| crystal | system | method | remark | result |
|---|---|---|---|---|
| freestanding ZrO2 membrane with (201) faces and 5 cation layers, derived from the antipolar orthorhombic Pbca polymorph | indices based on a 10.1 × 5.3 × 5.1 Å unit cell, bare surfaces | r2SCAN+rVV10 | not checked against measurements; it may have no barrier to the lower form; only metastable | eff. coordination no., cation layer 1 from the higher-vacuum-level side 5.3; eff. coordination no., cation layer 2 from the higher-vacuum-level side 6.4; eff. coordination no., cation layer 3 from the higher-vacuum-level side 6.8; eff. coordination no., cation layer 4 from the higher-vacuum-level side 6.5; eff. coordination no., cation layer 5 from the higher-vacuum-level side 4.9 |
| an isolated pair of neutral Si and Hg atoms | lowest electronic state found, relative to the separate atoms | scalar-relativistic PBE0 | not checked against measurements | interaction energy ΔE_int at 0.25 Å 10421.7 eV; interaction energy ΔE_int at 0.3 Å 6683.5 eV; interaction energy ΔE_int at 0.35 Å 4502.9 eV; interaction energy ΔE_int at 0.4 Å 3140.0 eV; interaction energy ΔE_int at 0.45 Å 2235.1 eV; interaction energy ΔE_int at 0.5 Å 1620.7 eV |
| Pca2₁ ZrO2 with Sc on 3.12% and Ta on 3.12% of the cation sites | fully relaxed Zr30ScTaO64 supercell, one special quasi-random structure | LDA | not checked against measurements | ε_∞ (mean) 5.52 |
| amorphous Ga2O3 | O atom (bonded to 3 Ga; 2.68 Å from the defect) at an O vacancy holding two H (charge 0; as two H on metals; the missing O was bonded to 4 Ga; nearest metals Ga at 1.8 Å, Ga at 2.1 Å, Ga at 2.2 Å, Ga at 2.3 Å and Ga at 3.2 Å) | LAK on r2SCAN geometries | such values missed their lab check; a learned potential made the glass | ¹⁷O NMR quadrupolar coupling parameter C_Q 5.97 MHz |